DFT results

- reaction Mo(N(CH3)2)2* + H* → Mo(N(CH3)2)* + HN(CH3)2* on Mo(321): r2SCAN+rVV10//rev-vdW-DF2 (remark: the same calculation in rev-vdW-DF2 missed its lab check; the saddle is only one stage's, and another may be higher; DFT didn't follow the whole path) activation barrier with respect to the separately adsorbed reactants 1.75 eV
- Mg/Nb co-substituted GaN in the layered hexagonal phase, kept flat, with cation-site fractions of 33.3% and 16.7%, respectively, zero pressure, one Ga24Mg16Nb8N48 SQS: r2SCAN+rVV10 average volume per cation 23.10 Å^3, c/a lattice parameter ratio 1.282
- ZnTe (F-43m), H on Te's site: r2SCAN+rVV10 Bader charge of the H atom in charge state +1 -0.43 e, Bader charge of the H atom in charge state -1 -0.42 e, Bader charge of the H atom in charge state -2 -0.40 e
- hafnium antimonide (HfSb) (#198), geometry optimized at the r²SCAN level: DFT-r2SCAN product of bulk resistivity and electron mean free path, ρ₀λ, for constant mean free path 18.1 ×10⁻¹⁶ Ω m²